DFT results

Crystal & Space group & System & Theory & Result \\
\hline
intermetallic La2Pt2Al & Immm & fixed La2Ni2Al cell & HISS & density of states within about 0.2 eV of the Fermi energy 0.430 states/eV per atom \\
intermetallic PtPd2 & P-3m1 & +3% biaxial strain parallel to (0001), zero out-of-plane strain & HSE06 & density of states within about 0.2 eV of the Fermi energy 1.284 states/eV per atom; average band velocity magnitude at EF 3.765 10⁵ m/s; strain-induced change in total energy 34.12 meV atom⁻¹; avg. in-plane stress (+ = tension) 11.30 GPa \\
Sr2Au & Pnnm & -1.2% biaxial strain in the (010) plane & r²SCAN+SOC & density of states within about 0.2 eV of the Fermi energy 0.598 states/eV per atom; strain-induced change in total energy 1.161 meV atom⁻¹; avg. in-plane stress (+ = tension) -0.388 GPa \\
intermetallic MoNi6Al & P4/mmm & - & HISS & density of states within about 0.2 eV of the Fermi energy 0.481 states/eV per atom \\